{"compound": "SnHfSi2O8", "space_group": "Imm2", "system": "-0.8% biaxial strain in the (001) plane", "method": "r²SCAN", "lattice constant a [Å]": 6.294, "lattice constant b [Å]": 6.357, "lattice constant c [Å]": 5.959, "density [g/cm³]": 6.705, "mean distance to the nearest neighbour [Å]": 1.803, "shortest distance from Hf to its first shell of neighbours [Å]": 1.996}
{"compound": "Ag2CuSn", "space_group": "Pmn21", "system": "-2.4% biaxial strain in the (001) plane", "method": "PBEsol", "lattice constant a [Å]": 4.512, "lattice constant b [Å]": 4.866, "lattice constant c [Å]": 6.050, "density [g/cm³]": 9.952, "mean distance to the nearest neighbour [Å]": 2.782, "shortest distance from Cu to its first shell of neighbours [Å]": 2.784}
{"compound": "Mn2IrCoGe2", "space_group": "P-6m2", "system": "-1% biaxial strain in the (0001) plane", "method": "PBEsol", "lattice constant a [Å]": 4.107, "lattice constant c [Å]": 5.203, "density [g/cm³]": 11.06, "mean distance to the nearest neighbour [Å]": 2.411, "shortest distance from Mn to its first shell of neighbours [Å]": 2.490, "longest distance from Mn to its first shell of neighbours [Å]": 2.732}
{"compound": "Sc2GaN3", "space_group": "P-3m1", "system": "+1% biaxial strain in the (0001) plane", "method": "PBEsol", "lattice constant a [Å]": 3.155, "lattice constant c [Å]": 7.456, "density [g/cm³]": 5.209, "mean distance to the nearest neighbour [Å]": 2.195, "shortest distance from N to its first shell of neighbours [Å]": 2.169, "longest distance from N to its first shell of neighbours [Å]": 2.235}